Simulation summary

| Formula | Symmetry | System | Method | Result |
|---|---|---|---|---|
| Cu2SiSe3 | Cc | (010) surface | r²SCAN+rVV10 | semilocal ionization energy 5.03 eV; electron affinity at the semilocal level 4.31 eV |
| 10^17.5 cm⁻³ Mg-doped CuAlO2 from growth at 1100 °C, Cu share 1 and anion share 1 | - | - | r²SCAN | base-10 logarithm of the hole concentration per cm³ 19.39; log10 of the compensating charge density in e/cm³ 14.6; supersaturation in energy terms -1.34 eV |